DFT results

With optB88-vdW, we obtain for ZrCl4 (space group P2/c) (-3% uniaxial strain along [100], other dimensions held) (remark: doubtful) a reciprocal of the direction-averaged inverse hole effective mass of 1.458 mₑ.
With LDA, we obtain for W3MoSe8 (space group Imm2) (-0.5% biaxial strain in the (001) plane) a reciprocal of the direction-averaged inverse hole effective mass of 0.829 mₑ.
Calculations on CdZnSn2O6 (space group R3) ((0001) biaxial strain, ε∥ = -2.4%, ε⊥ = 0) with PBE yield a reciprocal of the direction-averaged inverse hole effective mass of 2.247 mₑ, an E(ε) − E(0) of 18.81 meV atom⁻¹ and a mean biaxial stress (tension positive) of -10.07 GPa.
Calculations on Pb2TiSnO6 (space group P4/mmm) with r²SCAN+rVV10 (remark: doubtful) yield a reciprocal of the direction-averaged inverse hole effective mass of 0.526 mₑ.
With PBEsol, we obtain for BaPbHf2O6 (space group P4/mmm) (-2.4% biaxial strain in the (001) plane, other dimensions held) a reciprocal of the direction-averaged inverse hole effective mass of 0.503 mₑ, an E(ε) − E(0) of 25.24 meV atom⁻¹ and a mean biaxial stress (tension positive) of -12.40 GPa.
Calculations on AlB5N6 (space group P-62m) with LDA yield a reciprocal of the direction-averaged inverse hole effective mass of 0.867 mₑ.
With PBEsol+U, we obtain for HfZr2TiS8 (space group P-4m2) (remark: doubtful) a reciprocal of the direction-averaged inverse hole effective mass of 0.338 mₑ.
With PBEsol, we obtain for GaAl4Sb5 (space group Imm2) (+1% uniaxial strain parallel to [010]) a reciprocal of the direction-averaged inverse hole effective mass of 0.143 mₑ, an E(ε) − E(0) of 0.680 meV atom⁻¹ and a uniaxial tensile stress (negative in compression) of 0.760 GPa.